Simulation summary

Calculations on AlAsSe (P2_1/m) with RS-DDH yield a calculated E_g of 1.86 eV.
Calculations on MnFe2Al (P4/mmm) (fixed MnFe2Ga cell) with hybrid DFT (HSE06) yield a calculated E_g of 0.00 eV.